First-principles data

tetragonal Ti2TaNbGe2 in P-4m2 was studied in rev-vdW-DF2, where its density of states within about 0.2 eV of the Fermi level equals 0.613 states/eV per atom. Within mBEEF, Nb3C2 in P4/mbm is found to have an energy of formation of -0.21 eV per atom. Within DFT (PBEsol), monoclinic KNa2SbSe3S in Cm is found to have a mean electron mass of 0.66 electron masses. trigonal HgZn7S6Se2 in P3m1 was studied in HSE06 hybrid DFT, where its mean electron mass equals 0.21 electron masses. cubic YAuAgAl in F-43m was studied in PET-OMat-S (machine-learned potential), where its lowest optical phonon at the zone centre (negative if imaginary) equals 74.44 cm⁻¹. Within HSE06 hybrid DFT, Ca3N2 in P-3m1 (+2.4% biaxial strain in the (10-10) plane, other dimensions held) (remark: without LO-TO splitting) is found to have a top optical phonon of 411 cm⁻¹. MgTe in R3m (-1% biaxial strain in the (0001) plane) was studied in DFT (PBEsol), where its energy relative to the unstrained cell equals 1.257 meV/atom and its mean in-plane stress, positive in tension equals -0.608 GPa. CaTiF6 in Fm-3m was studied in vdW-DF-cx, where its lowest optical phonon at the zone centre (negative if imaginary) equals -87.69 cm⁻¹. Within DFT (PBEsol), SrCa in R-3m (on the lattice of BaCa) is found to have a calculated band gap of 0.00 eV. trigonal SrHOBr in P3m1 was studied in DFT (PBEsol), where its mean electronic relative permittivity equals 3.266, its long-wavelength refractive index (mean over directions) equals 1.807 and its birefringence (extraordinary less ordinary index) equals -0.054. Within HSE06 hybrid DFT, tetragonal sodium bismuth tetrafluoride in I41/amd is found to have a mean electron mass of 1.05 electron masses. Within DFT (PBEsol), InGa3Sb2As2 in Amm2 is found to have a lowest optical phonon at the zone centre (negative if imaginary) of 33.10 cm⁻¹. rhombohedral Mg4ZnS4Se in R3m was studied in DFT-LDA, where its volume equals 22.3 Å³ per atom. Within r2SCAN meta-GGA, PdAuCuZn in Pmmm is found to have an energy of formation of -0.32 eV per atom. CsScS2 in P-3m1 was studied in LC-ωPBE, where its calculated band gap equals 7.63 eV. hexagonal CaAg2Ga3 in P6/mmm was studied in r2SCAN meta-GGA, where its density of states within about 0.2 eV of the Fermi level equals 0.253 states/eV per atom.